Computed values

CaHfSi2O7 (C2, monoclinic) / r2SCAN / square root of the a-axis mean-square displacement of Ca at 298 K: 0.102 Å / √⟨u_b²⟩ of Ca at 298 K: 0.071 Å / r.m.s. amplitude of thermal vibration of Ca along the c-axis at T = 298 K: 0.138 Å / square root of the a-axis mean-square displacement of Hf at 298 K: 0.059 Å / √⟨u_b²⟩ of Hf at 298 K: 0.057 Å / r.m.s. amplitude of thermal vibration of Hf along the c-axis at T = 298 K: 0.059 Å
TlH2PO3 (Pna21, orthorhombic) / r2SCAN / square root of the a-axis mean-square displacement of Tl at 298 K: 0.164 Å / √⟨u_b²⟩ of Tl at 298 K: 0.159 Å / r.m.s. amplitude of thermal vibration of Tl along the c-axis at T = 298 K: 0.186 Å / square root of the a-axis mean-square displacement of H at 298 K: 0.219 Å / √⟨u_b²⟩ of H at 298 K: 0.208 Å / r.m.s. amplitude of thermal vibration of H along the c-axis at T = 298 K: 0.223 Å
SrAg2GeSe2S2 (C2, monoclinic) / r2SCAN / square root of the a-axis mean-square displacement of Ag at 298 K: 0.146 Å / √⟨u_b²⟩ of Ag at 298 K: 0.194 Å / r.m.s. amplitude of thermal vibration of Ag along the c-axis at T = 298 K: 0.140 Å / square root of the a-axis mean-square displacement of Sr at 298 K: 0.180 Å / √⟨u_b²⟩ of Sr at 298 K: 0.114 Å / r.m.s. amplitude of thermal vibration of Sr along the c-axis at T = 298 K: 0.163 Å
MgHg2S3 (Cmc21) / r2SCAN+rVV10 / square root of the a-axis mean-square displacement of S at 298 K: 0.132 Å / √⟨u_b²⟩ of S at 298 K: 0.132 Å / r.m.s. amplitude of thermal vibration of S along the c-axis at T = 298 K: 0.135 Å
K3Fe2O4 (potassium iron oxide) (Fdd2, orthorhombic) / r2SCAN+U / square root of the a-axis mean-square displacement of O at 298 K: 0.105 Å / √⟨u_b²⟩ of O at 298 K: 0.106 Å / r.m.s. amplitude of thermal vibration of O along the c-axis at T = 298 K: 0.109 Å
Bi3(TeO6)(BO3) (P63) / r2SCAN / r.m.s. amplitude of thermal vibration of Bi along the c-axis at T = 298 K: 0.087 Å / 298 K rms displacement ⟨u_⊥c²⟩^(1/2) of bismuth atoms: 0.081 Å / r.m.s. amplitude of thermal vibration of B along the c-axis at T = 298 K: 0.087 Å / 298 K rms displacement ⟨u_⊥c²⟩^(1/2) of boron atoms: 0.081 Å / r.m.s. amplitude of thermal vibration of Te along the c-axis at T = 298 K: 0.073 Å / 298 K rms displacement ⟨u_⊥c²⟩^(1/2) of tellurium atoms: 0.070 Å
ZnTi2O2(PO4)2 (Fdd2, orthorhombic) / r2SCAN / square root of the a-axis mean-square displacement of P at 298 K: 0.077 Å / √⟨u_b²⟩ of P at 298 K: 0.080 Å / r.m.s. amplitude of thermal vibration of P along the c-axis at T = 298 K: 0.076 Å / square root of the a-axis mean-square displacement of O at 298 K: 0.097 Å / √⟨u_b²⟩ of O at 298 K: 0.116 Å / r.m.s. amplitude of thermal vibration of O along the c-axis at T = 298 K: 0.107 Å
ZnAl2Se3S (P1) / r2SCAN / square root of the a-axis mean-square displacement of Se at 298 K: 0.097 Å / √⟨u_b²⟩ of Se at 298 K: 0.098 Å / r.m.s. amplitude of thermal vibration of Se along the c-axis at T = 298 K: 0.099 Å / square root of the a-axis mean-square displacement of S at 298 K: 0.100 Å / √⟨u_b²⟩ of S at 298 K: 0.098 Å / r.m.s. amplitude of thermal vibration of S along the c-axis at T = 298 K: 0.094 Å